First-principles data

## GaAlNP [#156], +2.4% strain along the [11-20] axis, no transverse cell relaxation
LDA results
elastic strain energy: 4.572 meV/atom
axial stress under uniaxial loading (tensile positive): 3.894 GPa

## InGa<sub>5</sub>Se<sub>4</sub>S<sub>2</sub> [#8], (100) plane strained biaxially by +3.6%, remaining dimensions unchanged
MACE-MPA-0+D3(BJ) (machine-learned potential) results
elastic strain energy: 15.67 meV/atom
average of the two in-plane principal stresses (tension taken as positive): 2.593 GPa

## Hf<sub>2</sub>TiNbN<sub>4</sub> [#47], (100) biaxial strain, ε = +1%
PET-OMat-S (machine-learned potential) results
elastic strain energy: 3.244 meV/atom
average of the two in-plane principal stresses (tension taken as positive): 4.634 GPa

## WSeTe, 2D sheet, +2.4% in-plane biaxial strain
PET-MAD-S 1.6 (machine-learned potential) results
elastic strain energy: 12.32 meV/atom
avg. in-plane σ<sub>2D</sub> (tension > 0): 2.343 N/m

## ordered Hg<sub>0.125</sub>Zn<sub>0.875</sub>Se<sub>0.125</sub>Te<sub>0.875</sub> [#6], uniaxial strain ∥ [001]: +2%
PET-OMat-S (machine-learned potential) results
elastic strain energy: 2.709 meV/atom
axial stress under uniaxial loading (tensile positive): 1.464 GPa

## ordered AuBr<sub>0.5</sub>I<sub>0.5</sub> [#38], (010) biaxial strain, ε = -1%
PBE+D3(BJ) results
remark: doubtful
elastic strain energy: 2.220 meV/atom

## kalininite (zinc thiochromite), (001) plane strained biaxially by -2.4%, remaining dimensions unchanged
CHGNet 0.3.0 (machine-learned potential) results
elastic strain energy: 11.25 meV/atom
average of the two in-plane principal stresses (tension taken as positive): -4.223 GPa

## ordered Mg<sub>0.5</sub>Zn<sub>0.5</sub>O [#156], (0001) biaxial strain, ε = +1.6%
MACE-MPA-0 (machine-learned potential) results
elastic strain energy: 3.950 meV/atom
average of the two in-plane principal stresses (tension taken as positive): 3.063 GPa

## Ruddlesden-Popper strontium orthostannate [#139], (001) biaxial strain, ε = +0.5%
rigid-ion Morse (force field) results
elastic strain energy: 0.528 meV/atom
average of the two in-plane principal stresses (tension taken as positive): 1.113 GPa

## SnGeSi<sub>12</sub> [#160], (0001) plane strained biaxially by +1.5%, remaining dimensions unchanged
PBEsol results
elastic strain energy: 6.009 meV/atom
average of the two in-plane principal stresses (tension taken as positive): 2.929 GPa

## cubic LaAlO3 [Pm-3m], +0.5% biaxial strain in the (001) plane
PBEsol results
elastic strain energy: 0.636 meV/atom
average of the two in-plane principal stresses (tension taken as positive): 1.966 GPa

## CrAlB<sub>3</sub> [#8], (001) biaxial strain, ε = -2%
MACE-MPA-0 (machine-learned potential) results
elastic strain energy: 11.22 meV/atom
average of the two in-plane principal stresses (tension taken as positive): -10.42 GPa

## ordered W<sub>0.75</sub>Mo<sub>0.25</sub>Te<sub>0.25</sub>Se<sub>1.75</sub> [#6], (001) biaxial strain, ε = -1.5%
MACE-MPA-0+D3(BJ) (machine-learned potential) results
elastic strain energy: 6.729 meV/atom
average of the two in-plane principal stresses (tension taken as positive): -3.464 GPa

## PdCo [#164], (0001) plane strained biaxially by -3%, remaining dimensions unchanged
MEAM (force field) results
remark: not the ground state
elastic strain energy: 40.69 meV/atom
average of the two in-plane principal stresses (tension taken as positive): -18.29 GPa

## ordered W<sub>0.75</sub>Mo<sub>0.25</sub>Se<sub>2</sub> [#44], (010) plane strained biaxially by -4.5%, remaining dimensions unchanged
PET-OMat-S+D3(BJ) (machine-learned potential) results
elastic strain energy: 62.76 meV/atom
average of the two in-plane principal stresses (tension taken as positive): -12.31 GPa

## ordered Ba<sub>0.5</sub>Sr<sub>0.5</sub>ZrO<sub>3</sub> [#225], sheared by +3.38% between the [110] and [001] axes
rigid-ion Morse (force field) results
elastic strain energy: 4.038 meV/atom
shearing stress (τ): 2.626 GPa